Compound & Symmetry & Functional & Reflectance at 450 nm [%] & Reflectance at 550 nm [%] & Reflectance at 633 nm [%] & Reflectance at 650 nm [%] \\
\hline
CrMnRuGe & F-43m, No. 216 & r2SCAN & 45 & 48 & 48 & 48 \\
IrPtCu2 & R-3m, No. 166 & r2SCAN & 60 & 65 & 69 & 70 \\
YRh4Ga3 & R-3m, No. 166 & r2SCAN & 45 & 52 & 53 & 53 \\
Sr2Au4GaAl3 & P-4m2 & r2SCAN & 67 & 72 & 71 & 70 \\